Computed values

## Ba2UO2(PO4)2 (space group C2/m), (20-1) surface, ending in Ba over O
r2SCAN meta-GGA results
outer atoms move out from slab middle (Ba): -0.37 Å

## (110)-oriented Zr8C2N surface (space group C2/m), terminated by half a layer of N over Zr
r2SCAN meta-GGA results
outer atoms move out from slab middle (N): -0.74 Å

## anduoite (RuAs2), (110) surface, terminated by As over As and 2 Ru
r2SCAN meta-GGA results
outer atoms move out from slab middle (As): -0.53 Å

## (10-1)-oriented SbTe2Se6 surface (space group C2/m), terminated by Se over Se, Te, Se and Sb
r2SCAN+rVV10 results
outer atoms move out from slab middle (Se): -0.11 Å

## (010)-oriented HfZr5N6 surface (space group C2/m), terminated by Zr2N2 over HfZrN2
r2SCAN meta-GGA results
outer atoms move out from slab middle (N): -0.09 Å
outer atoms move out from slab middle (Zr): -0.13 Å

## (001)-oriented monoclinic InTaO4 surface, terminated by O over O and InTa
r2SCAN meta-GGA results
outer atoms move out from slab middle (O): -0.11 Å

## (201)-oriented U2Co2In surface (space group P4/mbm), terminated by Co over U
r2SCAN meta-GGA results
outer atoms move out from slab middle (Co): -0.74 Å

## (100)-oriented Pa3Sb4 surface (space group I-43d), terminated by half a layer of Pa over 2 Sb
r2SCAN+rVV10 results
outer atoms move out from slab middle (Pa): -0.46 Å

## (10-11)-oriented GdCuO2 surface (space group P63/mmc), terminated by half a layer of Gd over O
r2SCAN meta-GGA results
outer atoms move out from slab middle (Gd): -0.25 Å

## (010)-oriented SrBiO3 surface (space group P21/c), terminated by O over O and SrO
r2SCAN meta-GGA results
outer atoms move out from slab middle (O): -0.43 Å

## (101)-oriented oP10-CrB4 surface, terminated by B over B and Cr
r2SCAN meta-GGA results
outer atoms move out from slab middle (B): -0.10 Å

## Cr2GeS4 (space group Fd-3m), (111) surface, ending in half a plane of Cr over Ge
r2SCAN meta-GGA results
outer atoms move out from slab middle (Cr): -0.67 Å

## ScTeSe (space group Cmcm), (010) surface, ending in Te over ScSe
r2SCAN+rVV10 results
outer atoms move out from slab middle (Te): -0.03 Å

## (11-20)-oriented ordered In0.5Al0.5As surface (space group R3m), terminated by InAlAs2 over InAlAs2
r2SCAN+rVV10 results
outer atoms move out from slab middle (Al): -0.57 Å
outer atoms move out from slab middle (In): -0.35 Å

## (110)-oriented YZrSb surface (space group I4/mmm), terminated by half a layer of Zr over YSb
r2SCAN+rVV10 results
outer atoms move out from slab middle (Zr): -0.21 Å

## (101)-oriented BiCuOTe surface (space group P4/nmm), terminated by Te over CuO
r2SCAN meta-GGA results
outer atoms move out from slab middle (Te): 0.14 Å